First-principles data

Cr3Si-type Nb3Si, Pt on the Si site (Pt_Si), site fraction 1/8; r2SCAN; density of states within about 0.4 eV of the Fermi level 0.931 states/eV per atom
Ca2Cu4PtGe3 (P-4m2, #115), neutral Pt antisite on the Ge site (Pt_Ge) (4-fold site), simulation box of 30 atoms; PBEsol; density of states within about 0.4 eV of the Fermi level 0.408 states/eV per atom
Hf3InN (Cmcm, #63), Sn on the In site (Sn_In), site fraction 1/6; HSE06; density of states within about 0.4 eV of the Fermi level 0.366 states/eV per atom
Mg4Zn3 (R-3, #148), Ag on the Mg site (Ag_Mg) (next to 8 Mg and 6 Zn), site fraction 1/16; PBEsol; density of states within about 0.4 eV of the Fermi level 0.294 states/eV per atom